Calculations on the point defect Hg_Cu in a sheet of CuC4N2H4Cl2 (site fraction 1/4) with PBEsol (remark: doubtful: the cells may be in different spin or electronic states, so their differences needn't come from the stated change) yield an ionization potential (IP) of 5.5 eV.
With SOGGA, we obtain for the (100) surface of Sr2NiH5 (space group I4mm) (5.2 Å film) a density of states N(E) averaged over approximately EF ± 0.2 eV of 0.328 states/eV per atom.
Calculations on the (010) facet of Hf2Ti3Ge4 (hafnium titanium germanide) (space group P2_1/c) (thickness t = 10.3 Å) with EV93 yield a work function φ of 3.0 eV.
With HSE06, we obtain for the point defect Sr_Mo in γ-MoC (site fraction 1/18) a density of states N(E) averaged over approximately EF ± 0.4 eV of 0.289 states/eV per atom.